{"formula": "Hf6N5", "sg": "No. 12", "case": "neutral hydrogen interstitial defect (H_{i}), 33-atom cell, N-rich", "xc": "HSE06", "remark": "doubtful: it includes the strain energy of another functional's geometry", "E_f [eV]": -0.15}
{"formula": "InMnVF6", "sg": "P312", "xc": "r2SCAN", "cell length a [Å]": 5.489, "length of lattice vector c [Å]": 5.725, "calculated density [g/cc]": 3.721, "average nearest-neighbor distance [Å]": 2.057, "minimum distance between any two atoms [Å]": 1.952}
{"formula": "orthorhombic Pt3Si(100)", "case": "5.5 Å film", "xc": "PET-OMat-S (machine-learned potential)", "surface energy σ [J/m2]": 1.51}
{"formula": "Sc5Se4", "sg": "I4/m", "case": "neutral Sc vacancy (4-fold site), 27-atom cell", "xc": "r2SCAN", "mean outward NN displacement Δr around the defect [Å]": -0.015, "largest displacement magnitude among host-lattice atoms [Å]": 0.218}
{"formula": "AuBa2Cu(11-20)", "sg": "No. 160", "case": "9.1 Å film", "xc": "r2SCAN+D4", "surface energy σ [J/m2]": 0.58}
{"formula": "Nb3CrAl2C2", "sg": "P3m1", "case": "Sn substituting for Al (15-fold site), 1 in 8", "xc": "HISS", "mean density of states in a window of roughly ±0.4 eV centred on E_F [states/eV per atom]": 0.283}
{"formula": "Bi2Cd", "sg": "No. 98", "case": "substitutional indium impurity at the cadmium site (InCd), 1 in 8", "xc": "PET-OMat-S (machine-learned potential)", "energy of substitution [eV]": -0.07}
{"formula": "CaPt2GaSi", "sg": "P4/nmm", "case": "(100) surface, 8.3 Å film", "xc": "HSE12s", "computed bandgap [eV]": 0.00}